Calculations on the (010) surface plane of FePt3Ga [C2/c] (14.5 Å slab) with DFT-r2SCAN yield a γ_surf of 1.95 J/m2. Calculations on the (110) surface plane of MgPtAgGa [F-43m] (8.9 Å slab) with HISS (remark: doubtful: it includes the strain energy of another functional's geometry) yield a γ_surf of 0.90 J/m2. Calculations on the (110) surface plane of Sc2RuCo [Fm-3m] (8.8 Å slab) with DFT-HSE06 (remark: doubtful: it includes the strain energy of another functional's geometry) yield a γ_surf of 2.20 J/m2. With DFT-PBEsol, we obtain for the (110) surface of Cu8Ge [I4/mmm] (10.7 Å film) a γ_surf of 1.86 J/m2. With DFT-PBEsol, we obtain for the (110) surface plane of CuSnSb [F-43m] (9.1 Å slab) a γ_surf of 0.56 J/m2. Calculations on the (010) surface plane of ScBi3Se6 [P2_1/m] (4.0 Å slab) with DFT-PBEsol yield a γ_surf of 0.27 J/m2. With HISS+SOC, we obtain for the (001) surface plane of HfZrSn [Pnma] (13.6 Å slab) (remark: doubtful: it includes the strain energy of another functional's geometry) a γ_surf of 1.89 J/m2. With DFT-PBEsol, we obtain for the (010) surface of Ag5Al [Cmmm] (18.1 Å film) a γ_surf of 1.12 J/m2. With DFT-HSE06, we obtain for the (001) surface plane of RbBeF3 [P2_12_12_1] (18.8 Å slab) a γ_surf of 0.14 J/m2. With MEAM (force field), we obtain for the (100) surface plane of Ni3Cu7 [C2/m] (12.4 Å slab) a γ_surf of 1.60 J/m2. With DFT (LDA), we obtain for the (11-20) surface plane of Cs3GaF6 [R-3] (6.7 Å slab) (remark: doubtful: it includes the strain energy of another functional's geometry) a γ_surf of 0.30 J/m2. With rev-vdW-DF2, we obtain for the (11-20) surface plane of CaMg5As4 [P-3m1] (8.6 Å slab) (remark: doubtful: it includes the strain energy of another functional's geometry) a γ_surf of 0.91 J/m2. Calculations on the (100) surface plane of RbKPtTe2 [Imm2] (10.0 Å slab) with DFT-r2SCAN yield a γ_surf of 0.72 J/m2. With HISS, we obtain for the (11-20) surface plane of Ta2TiSiC4 [P3m1] (4.9 Å slab) (remark: doubtful: it includes the strain energy of another functional's geometry) a γ_surf of 2.09 J/m2. With PET-OMAD-S (machine-learned potential), we obtain for the (11-20) surface plane of RuIrPd [P3m1] (5.4 Å slab) a γ_surf of 2.79 J/m2. Calculations on the (10-10) surface plane of Fe2CoNi3 [P-3m1] (6.4 Å slab) with EAM (force field) yield a γ_surf of 1.92 J/m2. Calculations on the (10-10) surface of MgLaAg2 [P63/mmc] (12.5 Å film) with DFT-r2SCAN yield a γ_surf of 1.12 J/m2. With DFT-HSE06, we obtain for the (010) surface of InGa2PSb2 [Cm] (4.2 Å film) a γ_surf of 0.39 J/m2. Calculations on the (10-10) surface plane of NiAuIn2 [P-3m1] (14.4 Å slab) with DFT-HSE06 (remark: doubtful: it includes the strain energy of another functional's geometry) yield a γ_surf of 0.81 J/m2. Calculations on the (100) surface of Ca2MoO5 [C2] (8.6 Å film) with DFT-HSE06 yield a γ_surf of 1.01 J/m2. With DFT-PBEsol, we obtain for the (100) surface plane of trimanganese silicide [Pmmn] (10.2 Å slab) (remark: doubtful) a γ_surf of 2.32 J/m2. Calculations on the (010) surface of Ge5S2SeTe2 [Cm] (7.9 Å film) with HISS (remark: doubtful: it includes the strain energy of another functional's geometry) yield a γ_surf of 0.09 J/m2. With DFT-PBEsol, we obtain for the (010) surface plane of Na2UO3 [C2/m] (15.3 Å slab) a γ_surf of 1.15 J/m2. With optPBE-vdW, we obtain for the (110) surface plane of Fe5Ir4 [I4/mmm] (11.0 Å slab) (remark: doubtful: it includes the strain energy of another functional's geometry) a γ_surf of 2.63 J/m2.